Simulation summary

## a-InGaZnO4 at a low density of 5.24 g/cm³, In atom (bonded to 5 O; 3.64 Å from the defect) at an O vacancy holding two H (charge +2; as one H on metal and a hydroxyl; the missing O was bonded to 1 In, 1 Ga and 1 Zn; nearest metals Ga at 1.6 Å, Zn at 2.0 Å, Zn at 3.0 Å, In at 3.0 Å and In at 3.6 Å)
DFT-r2SCAN results
remark: such values missed their lab check, which had only other elements; a learned potential made the glass
C_Q (e²qQ/h) of ¹¹⁵In: 251 MHz
asymmetry parameter of the nuclear quadrupole interaction: 0.40